First-principles data

At the r²SCAN+rVV10 level, a (10-13)-oriented Ge3Te2Se surface in P3m1, no. 156 shows an E_surf of 0.4 J/m2.
At the r²SCAN+rVV10 level, a (001)-oriented Al2Pd2La surface in P4/nmm, no. 129 shows an E_surf of 1.5 J/m2.
At the r²SCAN+rVV10 level, a (310)-oriented Ga2SeS2 surface in I41md, no. 109 (remark: may be polar) shows an E_surf of 0.6 J/m2.
According to r2SCAN, a (120)-oriented CuAg2PS4 surface in Pmn21, no. 31 has an E_surf of 0.2 J/m2.
According to r²SCAN+rVV10, the (010) surface of Y3SiS2 in Immm has an E_surf of 0.9 J/m2.
At the r2SCAN level, a (010)-oriented SnIn5 surface in Cmmm, no. 65 shows an E_surf of 0.3 J/m2.
According to r²SCAN+rVV10, the (0001) surface of BTe in P63/mmc has an E_surf of 0.1 J/m2.
According to r2SCAN, the (31-1) surface of TlAgHgSe3 in Cm has an E_surf of 0.2 J/m2.
According to r2SCAN, a (213)-oriented IrYSi3 surface in I4mm, no. 107 has an E_surf of 1.4 J/m2.
According to r2SCAN, a (20-21)-oriented Ta2HfGeC2 surface in P63/mmc, no. 194 has an E_surf of 2.1 J/m2.
At the r2SCAN level, a (015)-oriented Fe4Mn surface in Fmmm, no. 69 shows an E_surf of 2.1 J/m2.
According to r2SCAN, a (001)-oriented SrN6 surface in Fddd, no. 70 has an E_surf of 0.4 J/m2.
At the r2SCAN level, a (001)-oriented MnP-type CoP surface shows an E_surf of 1.3 J/m2.
At the r²SCAN+rVV10 level, the (110) surface of beta-brass (CuZn) in Pm-3m shows an E_surf of 1.6 J/m2.
At the r2SCAN level, a (211)-oriented CsCl-type ZnRh surface shows an E_surf of 2.1 J/m2.
At the r²SCAN+rVV10 level, a (111)-oriented Pt3YGe surface in P4mm, no. 99 shows an E_surf of 1.5 J/m2.